Computed values

Calculations on a neutral missing Si atom (next to 4 Mo, 5 Si and 1 W) in orthorhombic Mo2WHfSi8 (Cmmm) (simulation box of 24 atoms) with SOGGA yield a density of states within about 0.4 eV of the Fermi energy of 0.424 states/eV per atom. With r²SCAN+SOC, we obtain for the (100) face of monoclinic Ag4AuPd (C2/m) (film thickness 8.5 Å) a density of states within about 0.2 eV of the Fermi energy of 0.298 states/eV per atom. With HSEsol, we obtain for tetragonal Ga5PAs2Sb2 (I-4m2) a calculated minimum direct band gap of 0.764 eV. With rVV10, we obtain for Ga-site Cl in hexagonal gallium monotelluride (P63/mmc) (1 out of 16) a lattice parameter a of 4.148 Å, a c-axis length of 17.06 Å, a mean dopant–neighbour distance over the 4 closest atoms of 3.131 Å and a ΔV_atom/V_atom of 0.289 %. With HSE06, we obtain for Sn-site Hf in tetragonal SnCu2MgTe4 (I-42m) (1 out of 4) a calculated largest gap near EF of 1.197 eV and a calculated energy of the lowest unoccupied state relative to the highest occupied state of 1.197 eV. Calculations on Ge-site Al (site 4 of 5) in monoclinic SnGe5Te6 (Cm) (1 out of 15) with AM05 (remark: doubtful: it includes the strain energy of another functional's geometry) yield a ΔE_sub of 0.01 eV. Calculations on hexagonal In2La6Sb (P-62m) with r2SCAN yield a calculated electronic band gap of 0.00 eV. With SCAN, we obtain for Al-site Ti in cubic Al12Mn (Im-3) (1 out of 24) a density of states within about 0.4 eV of the Fermi energy of 0.378 states/eV per atom. With revTPSS, we obtain for a neutral P-on-As antisite (site 2 of 3) in rhombohedral Al2In4P3As3 (R3) (24-atom supercell, referenced to the pure elements) (remark: doubtful: it includes the strain energy of another functional's geometry) an E_form of -0.10 eV. With r2SCAN, we obtain for a neutral Ca-on-Pb antisite in monoclinic PbCaSr2Se4 (P2/m) (32-atom supercell, referenced to the pure elements) an E_form of -3.32 eV. Calculations on a neutral missing N atom (site 5 of 5) in monoclinic WNb5CN5 (Cm) (36-atom supercell, referenced to the pure elements) with r²SCAN+SOC (remark: doubtful: it includes the strain energy of another functional's geometry) yield an E_form of 2.93 eV. Calculations on Sc-site Mn in trigonal Al2ScSi2 (P-3m1) (16.7% Mn-doped) with BEEF-vdW yield a spin polarization ratio near the Fermi energy of -7.12 %, a M_tot per cell of 4.07 μ_B and a largest local spin magnetic moment μ_spin of 3.779 μ_B. With HSE06, we obtain for the (100) surface of MoP2 (Cmc21) (6.2 Å film) (remark: doubtful: it includes the strain energy of another functional's geometry) an E_surf of 2.59 J/m^2. With HSE06, we obtain for Fe5Co4Pd (P4/m) a density of states within about 0.2 eV of the Fermi energy of 0.326 states/eV per atom, a spin polarization ratio near the Fermi energy of -28.50 % and a largest local spin magnetic moment μ_spin of 3.456 μ_B. Calculations on a neutral missing W atom in hexagonal Mo2TiWTe8 (P-6m2) (48-atom supercell, referenced to the pure elements) with r²SCAN+SOC (remark: doubtful: it includes the strain energy of another functional's geometry) yield an E_form of 2.34 eV. Calculations on the (100) surface of Ag2CuSbSe4 (I-42m) (14.3 Å film) with HSE06 yield a density of states within about 0.2 eV of the Fermi energy of 0.323 states/eV per atom.